First-principles data

Hf_In with added H near the a-HfO2/a-In2O3 interface, d_int = 3.0 Å (in a-In2O3, from interface #1)
functional: TASK
remark: one site in one model; the glass itself may hold the carrier; includes a wider rearrangement of the stack; the same calculation in HSE06 missed its lab check
thermodynamic transition level ε(+4/+2) relative to the valence band maximum of amorphous In2O3: 0.37 eV